Simulation summary

Task: estimate the DFT-r2SCAN result for 1/3[2-1-10](0001) slip in SiC [#186] (4H, shuffle-set plane, in-plane biaxial tension, ε = +2%).
Answer: modulus of the Burgers vector for this slip 3.139 angstrom

Task: estimate the DFT-r2SCAN result for shear displacement by [001] across the (010) plane in NiGe [#62] (interplanar spacing at the slip plane 1.72 Å, lattice parameters b < a < c).
Answer: modulus of the Burgers vector for this slip 5.809 angstrom

Q: What does DFT-r2SCAN give for 1/3[-12-10](10-10) slip in Hf [#194] (in-plane biaxial strain of −2% (negative = compressive))?
A: The modulus of the Burgers vector for this slip is 3.134 angstrom.

Task: estimate the DFT-r2SCAN result for slip by 1/6[11-2] on (111) in ZnS [F-43m] (in the glide set, with 10×10²⁰ free holes per cm³).
Answer: modulus of the Burgers vector for this slip 2.201 angstrom

Q: What does DFT-r2SCAN give for shear displacement by [010] across the (001) plane in IrSi [#62] (interplanar spacing at the slip plane 0.80 Å, lattice parameters b < a < c)?
A: The modulus of the Burgers vector for this slip is 3.259 angstrom.

Task: estimate the DFT-r2SCAN result for 1/6[11-2](111) slip in GaP [#216] (glide set, 3% tensile strain normal to the slip plane, including the work done against the constant normal stress).
Answer: modulus of the Burgers vector for this slip 2.226 angstrom

Task: estimate the DFT-r2SCAN result for 1/3[2-1-10](0001) slip in GaN [#186] (slip between the widely spaced atomic planes (shuffle)).
Answer: modulus of the Burgers vector for this slip 3.184 angstrom

Q: What does DFT-r2SCAN give for 1/3[2-1-10](0001) slip in Be [#194]?
A: The modulus of the Burgers vector for this slip is 2.262 angstrom.